First-principles data

Q: What does DFT-LDA give for CdHgSSe (P3m1) (+1.6% uniaxial strain along [0001]) (remark: without LO-TO splitting)?
A: The highest phonon wavenumber at q = 0 (without LO–TO splitting) is 264 1/cm.